First-principles data

compound	theory	remark	thermochemical threshold energy at 0 K [eV]
the gas-phase dissociative ionization e⁻ + GeHF3 → GeF3 + H⁺ + 2 e⁻	B2GP-PLYP-D3(BJ)//ωB97X-D3(BJ)	not checked against measurements	17.16
the gas-phase dissociative ionization e⁻ + CHClBrI → CHClI + Br⁺ + 2 e⁻	CCSD(T)//ωB97X-D3(BJ)	-	14.15